Calculated properties

Calculations on SbSeCl in No. 11 with rVV10 yield an atomic volume of 29 A^3/atom.

With DFT-LDA, we obtain for the (100) surface of Y2Sb in P4/nmm (11.0 Å film) a near-Fermi-level density of states (DOS, window half-width ≈ 0.2 eV) of 1.143 states/eV per atom.

Calculations on the (11-20) surface of InAgSe2 in No. 160 (4.3-Å-thick slab) with DFT (PBEsol) yield a surface energy γ of 0.2 J m-2.

Calculations on a (010) film of Sc7Rh2Se2 (about 14 Å thick (on the ordered crystal's own axes), with Co for the outermost Rh) with DFT (PBEsol) yield a mean nearest-neighbour distance of 2.582 angstrom, an out-of-plane distance between the outermost atoms of 12.30 angstrom and a separation between a replacement atom and the closest atom in the rest of the thin film of 2.401 angstrom.

With r2SCAN meta-GGA, we obtain for the (111) surface of L12 Rh3Ti (11.0-Å-thick slab) a mean nearest-neighbour distance of 2.615 angstrom, a separation of the film's two opposite outermost atomic planes of 8.734 angstrom and a minimum atomic pair distance r_min of 2.554 angstrom.

Calculations on a neutral Mn vacancy in Mn2ZnO6 in P-31m (27-atom cell, from the pure elements) with AM05 (remark: doubtful: it includes the strain energy of another functional's geometry) yield a formation energy E_f of 7.4 eV.

Calculations on the (110) surface of AlGa2Ir3 in No. 123 (8.5-Å-thick slab) with DFT (PBEsol) yield an E_vac − E_F of 5.1 eV.

Calculations on gadolinium incorporated on the barium sublattice (Gd_Ba) (site 1 of 2) in TiBaO3 in No. 20 (1 out of 6) with r2SCANh (remark: doubtful) yield a cell spin magnetic moment of 6.5 μ_B and a max. atomic spin moment m_s of 6.952 μ_B.

With r2SCAN meta-GGA, we obtain for MnTe2S6 in C2/m a net spin moment of 0.3 μ_B/atom.

Calculations on a neutral missing chlorine atom (v_Cl) (site 1 of 2) in RuCl2Br in No. 9 (simulation box of 32 atoms) with vdW-DF-cx yield a near-Fermi-level density of states (DOS, window half-width ≈ 0.4 eV) of 0.722 states/eV per atom.

Calculations on a 2D sheet of MoTaSe4 in No. 51 (2-layer-thick film) with HSE06+D3(BJ) yield a calculated band gap of 0.0 eV.

With HSE06 hybrid DFT, we obtain for Al substituting for Co in orthorhombic CoSe2 in Pnnm (1 in 8) (remark: doubtful: the cell isn't fully relaxed) a substitution energy of -0.9 eV.

With HSE06 hybrid DFT, we obtain for Zn2Cu4SiGeS4Te4 in No. 38 (remark: doubtful: it includes the strain energy of another functional's geometry) an energy of mixing ΔE_mix (reference states: Cu2ZnGeS2Te2 and Cu2ZnSiS2Te2, both in space group Fmm2) of 0.790 meV atom⁻¹.

Calculations on indium incorporated on the silicon sublattice (In_Si) in HfCo2Si2 in No. 139 (1 out of 10) with r2SCAN meta-GGA yield a substitution energy of 3.2 eV.

Calculations on fluorine incorporated on the oxygen sublattice (F_O) (2-fold site) in Al5N3O3 in No. 25 (1 out of 12) with r2SCAN meta-GGA yield an a of 3.066 angstrom, a lattice constant b of 9.308 angstrom, a lattice parameter c of 4.372 angstrom, an average distance from the impurity site to the 2 nearest atoms of 1.776 angstrom and a change in average atomic volume of 0.573 %.

With r2SCAN meta-GGA, we obtain for copper incorporated on the rhodium sublattice (Cu_Rh) (next to 2 Al and 10 Rh) in AlRh7 in No. 225 (1 out of 28) an a of 7.579 angstrom, an average distance from the impurity site to the 12 nearest atoms of 2.678 angstrom and a change in average atomic volume of -0.365 %.